Calculated properties

| formula | space group | system | experiment | functional | remark | surface energy [J/m2] |
|---|---|---|---|---|---|---|
| TiGeO₄(0 0 1) surface | I4₁/a | 5.1 Å film | - | GGA-PBEsol | doubtful: the cells may differ in a second way, such as a distortion that only some of them made, so their differences needn't come from the stated change | 0.56 |
| MgO | Fm-3m | (001) surface, 17.0 Å film | surface energy = 1.2 J/m² ((001) face, extrapolated to 0 K, cleavage or contact angle) | PBE+D3(BJ) | doubtful: it includes the strain energy of another functional's geometry | 1.39 |
| wurtzite aluminum nitride(10-10) surface | P6₃mc | 10.8 Å film | - | r2SCAN+D3(BJ) | doubtful: it includes the strain energy of another functional's geometry | 2.65 |
| 4H-ZnSe | P63mc | (10-10) surface, 10.3 Å film | ZnSe (F-43m): surface energy = 0.6 J/m² ((110) face, fracture energy, fracture experiments) | LDA | doubtful: it includes the strain energy of another functional's geometry | 0.65 |
| L10 PtNi(1 1 0) surface | P4/mmm | 5.7 Å film | - | vdW-DF-cx | - | 2.82 |
| WNb(1 0 0) surface | Cmmm | 4.8 Å film | - | GGA-PBEsol | - | 3.54 |
| epsilon-FeSi-type nickel monosilicide(0 0 1) surface | - | 4.5 Å film | - | GGA-PBE | - | 1.14 |
| Cs₂ClBr(10-10) surface | R-3m | 4.4 Å film | - | PET-OMAD-S (machine-learned potential) | - | 0.18 |
| chalcopyrite copper indium diselenide(1 1 0) surface | - | 8.2 Å film | - | r²SCAN | - | 0.42 |
| MgTiO3 | C2/m | (001) surface, 11.8 Å film | - | rigid-ion Morse (force field) | - | 1.02 |
| Pt₂LaSi₂(1 0 0) surface | P4/nmm | 6.5 Å film | - | PET-OMat-S (machine-learned potential) | - | 1.11 |
| MnP-type rhodium germanide(1 0 0) surface | - | 5.7 Å film | - | r²SCAN | doubtful: it includes the strain energy of another functional's geometry | 2.14 |
| AlGa₃N₂P₂(0 1 0) surface | Cm | 3.5 Å film | - | GGA-PBEsol | - | 0.68 |
| Pb₇S₆Se(1 1 0) surface | C2/m | 8.3 Å film | - | PET-OMAD-S (machine-learned potential) | - | 0.42 |
| lanthanum yttrium oxide(11-20) surface | P3m1 | 7.6 Å film | - | rev-vdW-DF2 | - | 1.31 |
| beta-tin(1 1 0) surface | - | 12.6 Å film | Sn (I41/amd): mean surface energy = 0.69 J/m² | MACE-MPA-0 (machine-learned potential) | - | 0.47 |
| Al₄P₂AsSb(11-20) surface | R3m | 4.1 Å film | - | GGA-PBE | - | 0.52 |
| TiZr₂HfO₈(0 1 0) surface | Cmmm | 3.4 Å film | - | PET-MAD-S 1.6 (machine-learned potential) | - | 2.07 |
| InNi₂Sb(1 0 0) surface | Pmn2₁ | 5.8 Å film | - | r²SCAN | doubtful: it includes the strain energy of another functional's geometry | 1.16 |
| CoFe₄(0 0 1) surface | I4/mmm | 14.1 Å film | - | EAM (force field) | - | 1.66 |
| ruthenium(3 1 1) surface | Fm-3m | 13.5 Å film | - | EAM (force field) | - | 2.95 |
| rock-salt LaS | Fm-3m | (001) surface, 17.4 Å film | - | GGA-PBE | doubtful: it includes the strain energy of another functional's geometry | 0.54 |
| InN | F-43m | (110) surface, 10.6 Å film | - | MACE-MPA-0 (machine-learned potential) | - | 1.28 |
| Cu₄AgNi(0 1 0) surface | Cm | 3.7 Å film | - | GGA-PBE | - | 1.37 |
| MoW₆(11-20) surface | R-3 | 11.9 Å film | - | MS2 | doubtful: it includes the strain energy of another functional's geometry | 4.02 |
| FeCo3 | C2/c | (001) surface, 6.1 Å film | - | GGA-PBEsol | - | 2.51 |
| AlGaNP(11-20) surface | P3m1 | 5.3 Å film | - | MACE-MPA-0 (machine-learned potential) | - | 0.68 |
| Hf₃Sb₂S₃(10-10) surface | P-62m | 12.5 Å film | - | MACE-MPA-0 (machine-learned potential) | - | 1.18 |
| MoTiN(1 1 0) surface | Imma | 4.5 Å film | - | LDA | doubtful: it includes the strain energy of another functional's geometry | 3.26 |
| AlIn₂PAs₂(0 1 0) surface | Cm | 8.4 Å film | - | GGA-PBE | - | 0.56 |
| orthorhombic PtSi | Pnma | (001) surface, 9.0 Å film | - | GGA-PBE | - | 1.44 |
| wolframite-type zinc tungstate(0 0 1) surface | - | 7.5 Å film | - | SevenNet-l3i5 (machine-learned potential) | - | 1.01 |